Calculated properties

the transition state in the aqueous cleavage of the Zr-O bond of Zr(OH)3-OZr(OH)3 (a cluster model of ZrO2) by OH⁻, 2 further explicit waters, etchant at 1 mol/L, hydrolysis; at this point: Zr-O breaks; ωB97M-V/SMD//B3LYP-D4; Wiberg bond order between the central Zr and the leaving O 0.06; q$_{IAO}$(central Zr) 1.74 e; partial charge on the leaving oxygen from intrinsic atomic orbital analysis -0.89 e